First-principles data

tialite (Al₂TiO₅), -1% axial strain in the [001] direction by DFT (r2SCAN) (remark: without LO-TO splitting) -> highest optical phonon frequency at Γ 901 cm^-1
MgSiO₃ in C2/m, monoclinic, under biaxial strain of +0.8% in the (001) plane by PET-OMAD-S+D3(BJ) (machine-learned potential) -> average κ_L at 300 K 27.30 W/(m·K), isotropic average of the lattice thermal conductivity tensor at 300 K in the absence of isotopic disorder 27.91 W/(m·K) [measured: unstrained MgSiO3 (enstatite, Pbca): thermal conductivity = 4.47 W/(m K) (293 K)]